Computed values

| Compound | Space group | Case | Method | Relative coherence contribution to the lattice thermal conductivity at 300 K (BTE, r2SCAN, one element's mass changed) [%] | Relative weight of four-phonon processes in the scattering of heat-conducting phonons at 300 K after changing the mass of one atomic species (r2SCAN Boltzmann transport) [%] | Λ_50 at 300 K (phonon BTE, r2SCAN, mass of one element changed) [nm] | a-axis lattice thermal conductivity κ_lat at 300 K with mass substitution on one element (r2SCAN, phonon BTE) [W/mK] | κ_L along b at 300 K (r2SCAN, phonon BTE, modified mass for one element) [W/mK] | Phonon thermal conductivity in the c direction at 300 K from the BTE with r2SCAN force constants and one element assigned a different mass [W/mK] |
|---|---|---|---|---|---|---|---|---|---|
| wurtzite GeC | P63mc | temperature: 300, mass of: Ge, mass: 28.1 | Boltzmann equation in r2SCAN, with Ge's mass set to 28.1 | 0.02 | 1.3 | 1005.3 | 340.12 | 340.12 | 304.11 |
| BeZnO2 | No. 122 | temperature: 300, mass of: Be, mass: 65.4 | Boltzmann equation in r2SCAN, with Be's mass set to 65.4 | 1.36 | 4.5 | 138.7 | 31.67 | 31.67 | 25.96 |
| Mo2VLiSe6 | No. 193 | temperature: 300, mass of: Li, mass: 1.0 | Boltzmann equation in r2SCAN, with Li's mass set to 1 | 0.92 | 4.0 | 120.3 | 35.28 | 35.28 | 2.28 |